First-principles data

Within DFT (r2SCAN), Ba2MnTiO6 (R-3m) is found to have a ρ of 6.06 g cm⁻³ and a cohesive energy of the solid of 5.90 eV per atom.
MnVF5 (C2/c) was studied in r²SCAN+U, where its maximum on-site magnetic moment equals 4.20 μ_B, its net magnetization equals 0.88 T and its energy gain of the FM state over the most stable alternative spin configuration equals 0.5 meV per magnetic atom.